DFT results

* BiSbSe2Te [R3m], 2D sheet, 2 layers: HSE06@PBE (remark: doubtful) electron affinity (EA) 4.52 eV
* ordered AlP0.75Sb0.25 [R3m], Zn on the Al site (ZnAl) (site 4 of 4), 1 in 16: rVV10 N(E) within ~0.4 eV of EF 0.070 states/eV per atom
* In5P3Sb2 [Imm2], (100) surface, 4.3 Å film: r2SCAN+D3(BJ) ionization potential 5.37 eV
* delafossite AgAlO2(11-20) surface [R-3m], 8.7 Å film: HSE06@PBE calculated lowest direct bandgap 2.667 eV
* rhombohedral GeTe(11-20) surface, 12.7 Å film: DFT (PBE) average distance from each atom to its closest neighbor 2.806 Å, film thickness t from the outermost nuclear positions 10.79 Å, smallest interatomic separation 2.784 Å
* TiAl [P-6m2], (11-20) surface, 8.6 Å film: DFT (PBE) workfunction 3.37 eV
* Al2HfMoO8 [Cm]: WC (remark: doubtful: it includes the strain energy of another functional's geometry) enthalpy of formation -2.74 eV atom⁻¹
* LaNbGe3 [P6_3/mmc]: DFT (PBEsol) enthalpy of formation -0.67 eV atom⁻¹
* ZnSiO3 [Imm2], N on the O site (NO) (site 4 of 4), 16.7% N: DFT (PBEsol) calculated largest eigenvalue gap in the neighborhood of the Fermi level 1.788 eV, calculated gap between the highest occupied and lowest unoccupied levels 0.123 eV
* CuSe2(110) surface [Pnnm], 7.9 Å film: DFT (PBE) workfunction 5.11 eV
* ordered MgGe0.5Si0.5O3 [R3], neutral vacant O site (VO) (site 1 of 2), 40-atom cell, from the pure elements: DFT (PBE) formation energy 5.73 eV
* α-NaAlO2 [R-3m], neutral Al vacancy, under +1.2% of biaxial strain in the (0001) plane (on the ordered crystal's own axes), 28-atom cell: DFT (PBE) average outward breathing displacement of the defect's nearest neighbours 0.186 Å, maximum host-atom displacement 0.200 Å